DFT results

Ba4GaTaO8 (Cmmm), at 300 K / DFT (r2SCAN) / lattice thermal conductivity within one 100 nm grain (a): 3.6 W/(m K) / lattice thermal conductivity within one 100 nm grain (b): 2.2 W/(m K) / lattice thermal conductivity within one 100 nm grain (c): 3.4 W/(m K)
V2Ti2O7 (P1) / hybrid DFT (HSE06) / electronic permittivity: 4.93 / refractive index: 2.22 / birefringence: 0.465 / reflectance below the gap: 0.144 / electronic polarisability: 18.0 Å³ per formula unit
γ-tellurium dioxide, n-type carriers / HSE06 with spin–orbit coupling / highest power factor over relaxation time (with a coefficient of at least 100 microvolt per K, 300 K): 8.1 ×10¹⁰ W/(m K² s)
Ga3Co (P42/mnm) / DFT (r2SCAN) / plasma energy: 2.5 eV / root mean square Fermi speed: 0.44 ×10⁶ m/s / states of both spins at Fermi level: 0.19 per eV per atom / electron phonon coupling lambda: 0.43 / transport electron phonon coupling: 0.43 / phonon energy below which half of the transport coupling lies: 10 meV